First-principles data

bare, unpassivated (110) GaAs, surface As atom (bonded to 3 Ga, and to Al of the adsorbate; 0.2 Å below the adsorbate-free surface's top heavy atom) beside intact adsorbed AlMe3, coverage 0.74 per nm²
functional: PBEsol ΔSCF on r2SCAN+rVV10 geometries
remark: its lab check passed, but had no case like this; its calibration, in a metal, may not carry over
As 3d5/2 BE (vs. E_vac of the adsorbate-free surface, one-point calibration to experiment): 45.96 eV

pristine β-Si3N4(0001), As atom (bonded to 3 H, and to Si of the surface) of intact adsorbed AsH3, coverage 0.67 per nm²
functional: PBEsol ΔSCF on r2SCAN+rVV10 geometries
remark: its lab check passed, but had no case like this; the surface is metastable, as it has a lower form; its calibration, in a metal, may not carry over; at best metastable, as a reacted form is lower
As 3d5/2 BE (vs. E_vac of the adsorbate-free surface, one-point calibration to experiment): 49.12 eV

bare, unpassivated (110) In0.5Ga0.5As, surface As atom (bonded to H, 2 Ga and In; 0.6 Å below the adsorbate-free surface's top heavy atom) beside reacted HBr (split into Br (on In) and H (on As)), coverage 0.69 per nm²
functional: PBEsol ΔSCF on r2SCAN+rVV10 geometries
remark: its lab check passed, but had no case like this; the alloy is an ordered stand-in; its calibration, in a metal, may not carry over; other products may be lower
As 3d5/2 BE (vs. E_vac of the adsorbate-free surface, one-point calibration to experiment): 46.19 eV